First-principles data

When Pb3Ge7 (space group R3m) is calculated with DFT-PBEsol, the density of states within about 0.2 eV of the Fermi level is 0.298 states/eV per atom.
We ran DFT-HSE06 on Hg2SnSiAs4 (space group I-42m) and found that its density of states within about 0.2 eV of the Fermi level is 0.019 states/eV per atom, its shear modulus (Hill average) is 29.79 GPa, its Young's modulus (Hill average) is 76.97 GPa, its elastic constant C11 is 85.22 GPa, its elastic constant C12 is 48.96 GPa and its elastic constant C13 is 48.55 GPa.
We ran r2SCAN-L on ZrTiNb2Si2 (space group P4mm) and found that its density of states within about 0.2 eV of the Fermi level is 0.490 states/eV per atom.
When Ti2ZrS3Se3 (space group P3m1) (at 2 GPa) is calculated with optPBE-vdW, the density of states within about 0.2 eV of the Fermi level is 0.234 states/eV per atom.
We ran DFT-HSE06 on IrSe2 (space group P4_2/mnm) and found that its density of states within about 0.2 eV of the Fermi level is 0.868 states/eV per atom.
We ran DFT-HSE06 on MoCu (space group P6_3/mmc) and found that its density of states within about 0.2 eV of the Fermi level is 0.774 states/eV per atom and its mean Fermi velocity is 3.372 10⁵ m/s.
When NbAlCo4 (space group F-43m) is calculated with TM, the density of states within about 0.2 eV of the Fermi level is 1.143 states/eV per atom, the spin polarisation near the Fermi level is -44.41 % and the largest spin moment on one atom is 0.791 μB.
When ZrCu2Ge2 (space group I4/mmm) is calculated with r2SCAN+SOC, the density of states within about 0.2 eV of the Fermi level is 0.320 states/eV per atom.
We ran DFT-r2SCAN on BaCaN4 (space group C2) (-2% biaxial strain in the (001) plane) and found that its density of states within about 0.2 eV of the Fermi level is 0.457 states/eV per atom, its energy relative to the unstrained cell is 3.810 meV/atom and its mean in-plane stress, positive in tension is -1.931 GPa.
We ran DFT-r2SCAN on NbRuRhPt (space group Pmmm) and found that its density of states within about 0.2 eV of the Fermi level is 0.495 states/eV per atom and its mean Fermi velocity is 5.504 10⁵ m/s.
When β-Sn (space group I4_1/amd) (ε_[100] = +0.5%, uniaxial) is calculated with r2SCAN+rVV10, the density of states within about 0.2 eV of the Fermi level is 0.436 states/eV per atom, the mean Fermi velocity is 13.34 10⁵ m/s, the energy relative to the unstrained cell is 0.094 meV/atom and the uniaxial stress, positive in tension is 0.172 GPa.
We ran DFT-PBEsol on Cu3AsS4 (space group P-43m) (ε_[110] = -2%, uniaxial) and found that its density of states within about 0.2 eV of the Fermi level is 0.307 states/eV per atom, its energy relative to the unstrained cell is 1.832 meV/atom and its uniaxial stress, positive in tension is -1.662 GPa.